Task: estimate the HSE12 result for a neutral zirconium vacancy (VZr) in Zr3TiNb3N8 [R-3m] (30-atom cell).
Answer: density of electronic states g(E) within roughly 0.4 eV on either side of the Fermi level 0.147 states/eV per atom

Q: What does HSE06 give for a neutral bismuth vacancy (VBi) in Ca2BiAs [P4/mmm] (32-atom cell)?
A: The density of electronic states g(E) within roughly 0.4 eV on either side of the Fermi level is 0.352 states/eV per atom.

Q: What does HSE06 give for zirconium replacing yttrium (ZrY) in Y2CuO4 [Cmce] (1 in 8)?
A: The density of electronic states g(E) within roughly 0.4 eV on either side of the Fermi level is 0.092 states/eV per atom.

Q: What does HSE06 give for a neutral Mo vacancy (next to 6 Al and 6 Pt) in NbMo2Pt4Al4 [Cm] (33-atom cell) (remark: doubtful: the average over energy may be far from the value at the Fermi level itself, and can even change the other way)?
A: The density of electronic states g(E) within roughly 0.4 eV on either side of the Fermi level is 0.338 states/eV per atom.

Q: What does PBEsol give for K2CoS2 [Ibam] (remark: not the ground state)?
A: The density of electronic states g(E) within roughly 0.4 eV on either side of the Fermi level is 0.589 states/eV per atom, the spin polarization near the Fermi level is -70.16 % and the maximum local spin moment is 2.166 μ_B.

Q: What does HSE06 give for indium replacing tin (In_Sn) in VSnO2 [R-3m] (1 in 7) (remark: doubtful: the cell isn't fully relaxed)?
A: The density of electronic states g(E) within roughly 0.4 eV on either side of the Fermi level is 0.078 states/eV per atom, the spin polarization near the Fermi level is 1.63 %, the total spin moment per cell is 13.9 μ_B and the maximum local spin moment is 1.692 μ_B.

Q: What does HSE12s give for AgAuAl [Fmm2]?
A: The density of electronic states g(E) within roughly 0.4 eV on either side of the Fermi level is 0.210 states/eV per atom.

Q: What does MS-PBEl give for a neutral platinum vacancy (VPt) (next to 4 Mg and 5 Sc) in MgSc3Pt2 [Pmc2_1] (24-atom cell)?
A: The density of electronic states g(E) within roughly 0.4 eV on either side of the Fermi level is 0.868 states/eV per atom.

Task: estimate the PBEsol result for a neutral Co vacancy (next to 4 Fe, 2 Ni and 6 Pt) in Fe3Co2Pt3Ni4 [Pm] (24-atom cell).
Answer: density of electronic states g(E) within roughly 0.4 eV on either side of the Fermi level 0.875 states/eV per atom, spin polarization near the Fermi level -43.57 %, total spin moment per cell 29.52 μ_B and maximum local spin moment 2.986 μ_B

Task: estimate the LDA result for ordered Ge0.125Si0.875 [R-3m].
Answer: density of electronic states g(E) within roughly 0.4 eV on either side of the Fermi level 0.459 states/eV per atom

Task: estimate the PBEsol result for copper replacing silver (CuAg) in Zr3Ag [Pm-3n] (1 in 8).
Answer: density of electronic states g(E) within roughly 0.4 eV on either side of the Fermi level 1.138 states/eV per atom

Q: What does r²SCAN+D3(BJ) give for Zr3TaSe7Te [Cm]?
A: The density of electronic states g(E) within roughly 0.4 eV on either side of the Fermi level is 0.316 states/eV per atom.

Q: What does r²SCAN+SOC give for MgLa2YO [P4/mmm]?
A: The density of electronic states g(E) within roughly 0.4 eV on either side of the Fermi level is 0.809 states/eV per atom.

Task: estimate the SG4 result for Pt4ZnAu3 [Fmm2].
Answer: density of electronic states g(E) within roughly 0.4 eV on either side of the Fermi level 0.763 states/eV per atom and ΔH_mix relative to PtZn (Pmmn) and PtAu (Pmmn) -18.77 meV per atom

Task: estimate the LDA+U result for a neutral uranium vacancy (VU) in uranium oxyselenide [P4/nmm] (24-atom cell) (remark: doubtful).
Answer: density of electronic states g(E) within roughly 0.4 eV on either side of the Fermi level 0.357 states/eV per atom and spin polarization near the Fermi level 18.95 %

Q: What does r²SCAN+rVV10 give for platinum replacing nickel (PtNi) in Cr3Ni [Pm-3n] (1 in 8)?
A: The density of electronic states g(E) within roughly 0.4 eV on either side of the Fermi level is 1.309 states/eV per atom.

Q: What does MS1 give for silver replacing indium (AgIn) in Zr2InC [R-3m] (1 in 7)?
A: The density of electronic states g(E) within roughly 0.4 eV on either side of the Fermi level is 0.391 states/eV per atom.

Task: estimate the r²SCAN+rVV10 result for nitrogen replacing sulfur (NS) (site 1 of 4) in 6R-tantalum disulfide [R3m] (1 in 16) (remark: doubtful: the cells may differ in a second way, such as a distortion that only some of them made, so their differences needn't come from the stated change).
Answer: density of electronic states g(E) within roughly 0.4 eV on either side of the Fermi level 0.446 states/eV per atom

Q: What does HSE06 give for a neutral calcium vacancy (VCa) (11-fold site) in Ca4Ni3Bi8 [P-4m2] (30-atom cell)?
A: The density of electronic states g(E) within roughly 0.4 eV on either side of the Fermi level is 0.461 states/eV per atom.

Task: estimate the HSE06 result for lithium replacing aluminum (LiAl) (site 1 of 2) in D022 tantalum trialuminide (1 in 27).
Answer: density of electronic states g(E) within roughly 0.4 eV on either side of the Fermi level 0.197 states/eV per atom

Task: estimate the HISS result for In substituting for Bi in Ba3BiO [Pm-3m] (1 in 8) (remark: doubtful).
Answer: density of electronic states g(E) within roughly 0.4 eV on either side of the Fermi level 0.478 states/eV per atom

Q: What does LDA give for FeRuCoNi [Fmmm]?
A: The density of electronic states g(E) within roughly 0.4 eV on either side of the Fermi level is 1.401 states/eV per atom, the spin polarization near the Fermi level is -1.95 % and the maximum local spin moment is 2.078 μ_B.

Q: What does r²SCAN+SOC give for a neutral ruthenium-on-gallium antisite defect (RuGa) (next to 3 Ru and 6 Sc) in ScRuGa [P-62m] (27-atom cell)?
A: The density of electronic states g(E) within roughly 0.4 eV on either side of the Fermi level is 0.538 states/eV per atom.

Task: estimate the LDA result for a neutral nitrogen vacancy (VN) in Zr4C2NO [R-3m] (32-atom cell).
Answer: density of electronic states g(E) within roughly 0.4 eV on either side of the Fermi level 0.296 states/eV per atom